Formula & Symmetry & Case & Theory & Remark & Result \\
\hline
monoclinic GaAl$_{3}$N$_{4}$ & Pm, monoclinic & Si-on-Al substitution (site 3 of 3), 1 in 12 & PET-OMat-S (machine-learned potential) & - & energy of substitution 1.2 eV \\
trigonal MgZnO$_{2}$ & P3m1, trigonal & (11$\bar{2}$0) facet, 6.5 Å film & DFT (PBE) & - & ionization potential 5.5 eV \\
cubic Si$_{4}$GeC$_{3}$ & P$\bar{4}$3m, cubic & - & DFT-LDA & - & cell volume per atom 12 Å3/atom \\
trigonal GeSi$_{3}$C$_{3}$Sn & P3m1, trigonal & neutral vacancy on the Ge sublattice, 32-atom cell, from the pure elements & DFT (PBEsol) & doubtful & defect formation energy -1.1 eV \\